DFT results

[r2SCAN] rhombohedral chromium carbodiimide (Cr2(CN2)3) (R-3c), temp. 600 K: frequency below which phonons contribute 90% of κL = 214 1/cm
[r2SCAN+U] monoclinic CaMnTi(PO4)3 (Cc), temp. 300 K: frequency below which phonons contribute 50% of κL = 73 1/cm, frequency below which phonons contribute 90% of κL = 294 1/cm